Calculated properties

Zr8O3N2 (C2/m) was studied in r²SCAN, where its second-order elastic constant C44 equals 98.3 GPa, its second-order elastic constant C55 equals 104 GPa, its second-order elastic constant C66 equals 113 GPa, its second-order elastic constant C15 equals -3.7 GPa, its second-order elastic constant C25 equals -18.7 GPa and its second-order elastic constant C35 equals 13.9 GPa. MgAgAu (Cmcm) was studied in r²SCAN, where its second-order elastic constant C44 equals 36.8 GPa, its second-order elastic constant C55 equals 62.7 GPa and its second-order elastic constant C66 equals 53.1 GPa. CaF2-type nickel disilicide was studied in r²SCAN, where its second-order elastic constant C11 equals 203 GPa, its second-order elastic constant C12 equals 143 GPa and its second-order elastic constant C44 equals 90.4 GPa. Rb2GeS3 (C2/m) was studied in r2SCAN+rVV10, where its second-order elastic constant C46 equals -2.2 GPa.